Computed values

formula, space group, case, experimental value, method, result
trigonal WMo2Se6, "P3m1, no. 156", -, -, r2SCAN+D4, mass per unit volume 7.53 g/cm3; E_hull (compound itself excluded from the hull) 1 meV atom⁻¹
orthorhombic CaRh2O4, "Pnma, no. 62", -, -, r²SCAN, mass per unit volume 6.79 g/cm3; E_hull (compound itself excluded from the hull) -45 meV atom⁻¹; cohesive energy (E_coh) 5.14 eV/atom
LiAu3, I4/mmm, -, -, r²SCAN, mass per unit volume 15.11 g/cm3; E_hull (compound itself excluded from the hull) 6 meV atom⁻¹; cohesive energy (E_coh) 3.32 eV/atom; Fermi-level density of states 0.21 per eV per atom
mcconnellite (cuprous chromite), -, -, -, r2SCAN+U, mass per unit volume 5.62 g/cm3; E_hull (compound itself excluded from the hull) -53 meV atom⁻¹
1T-hafnium disulfide, "P-3m1, no. 164", -, density = 6.03 g/cm³, r2SCAN+rVV10, mass per unit volume 6.00 g/cm3; E_hull (compound itself excluded from the hull) -87 meV atom⁻¹; cohesive energy (E_coh) 6.09 eV/atom
half-Heusler NiZnSb, -, -, -, r²SCAN, mass per unit volume 8.03 g/cm3; E_hull (compound itself excluded from the hull) -31 meV atom⁻¹; cohesive energy (E_coh) 3.13 eV/atom; Fermi-level density of states 0.36 per eV per atom
rhombohedral TlPaO4, "R-3m, no. 166", -, -, GGA-PBEsol, mass per unit volume 10.49 g/cm3
BaCdAsF, P4/nmm, -, -, r2SCAN+rVV10, mass per unit volume 6.21 g/cm3; E_hull (compound itself excluded from the hull) -31 meV atom⁻¹; cohesive energy (E_coh) 3.99 eV/atom
rhombohedral Li3Ca2MgAs3, "R3m, no. 160", -, -, r2SCAN+rVV10, mass per unit volume 3.22 g/cm3; E_hull (compound itself excluded from the hull) 14 meV atom⁻¹; cohesive energy (E_coh) 3.36 eV/atom
SnTaS2, P63/mmc, -, "density = 7.31 g/cm³ (density from cell, neutron powder diffraction)", GGA-PBEsol, mass per unit volume 7.40 g/cm3; Fermi-level density of states 0.23 per eV per atom
orthorhombic ScSn3, "Cmcm, no. 63", -, -, r²SCAN, mass per unit volume 6.75 g/cm3; E_hull (compound itself excluded from the hull) 26 meV atom⁻¹; cohesive energy (E_coh) 3.78 eV/atom; Fermi-level density of states 0.37 per eV per atom
monoclinic Li4FeSb2, "Cm, no. 8", -, -, r²SCAN, mass per unit volume 4.09 g/cm3; E_hull (compound itself excluded from the hull) 75 meV atom⁻¹; cohesive energy (E_coh) 2.79 eV/atom
cubic LiMg2Ga, "Fm-3m, no. 225", -, -, r²SCAN, mass per unit volume 2.87 g/cm3; E_hull (compound itself excluded from the hull) 3 meV atom⁻¹; cohesive energy (E_coh) 2.16 eV/atom; Fermi-level density of states 0.22 per eV per atom
antiperovskite Fe3SnN, -, -, -, r²SCAN, mass per unit volume 8.32 g/cm3; cohesive energy (E_coh) 4.33 eV/atom; Fermi-level density of states 0.576 per eV per atom
tetragonal AuPF2, "I-42d, no. 122", -, -, r2SCAN+rVV10, mass per unit volume 4.72 g/cm3; E_hull (compound itself excluded from the hull) 225 meV atom⁻¹; cohesive energy (E_coh) 3.79 eV/atom
cubic Nb2ReOs, "Fm-3m, no. 225", -, -, PBE0, mass per unit volume 14.64 g/cm3
monoclinic Ca3H(BH4)2As, "C2, no. 5", without spin polarization, -, r²SCAN, mass per unit volume 1.94 g/cm3; cohesive energy (E_coh) 3.42 eV/atom
trigonal Rb2SnBr6 (rubidium hexabromostannate), "P-3m1, no. 164", -, -, r2SCAN+rVV10, mass per unit volume 4.28 g/cm3; E_hull (compound itself excluded from the hull) 35 meV atom⁻¹; cohesive energy (E_coh) 2.92 eV/atom
monoclinic (HF)2(CO2), "Cm, no. 8", -, -, r2SCAN+rVV10, mass per unit volume 1.59 g/cm3; E_hull (compound itself excluded from the hull) 40 meV atom⁻¹; cohesive energy (E_coh) 4.35 eV/atom
triclinic Li4MoO5, "P-1, no. 2", -, -, r2SCAN+U, mass per unit volume 3.85 g/cm3; E_hull (compound itself excluded from the hull) 11 meV atom⁻¹
triclinic Ga4P4Se3S13, "P1, no. 1", -, -, r2SCAN+rVV10, mass per unit volume 3.21 g/cm3; E_hull (compound itself excluded from the hull) 2 meV atom⁻¹; cohesive energy (E_coh) 3.59 eV/atom
triclinic RbSb2F11, "P-1, no. 2", -, -, r²SCAN, mass per unit volume 4.15 g/cm3; E_hull (compound itself excluded from the hull) -4 meV atom⁻¹; cohesive energy (E_coh) 3.73 eV/atom
La6YTh, Fm-3m, -, -, GGA-PBEsol, mass per unit volume 7.25 g/cm3; Fermi-level density of states 1.83 per eV per atom
hexagonal ScZrAl, "P63/mmc, no. 194", -, -, r²SCAN, mass per unit volume 4.33 g/cm3; cohesive energy (E_coh) 4.79 eV/atom; Fermi-level density of states 0.48 per eV per atom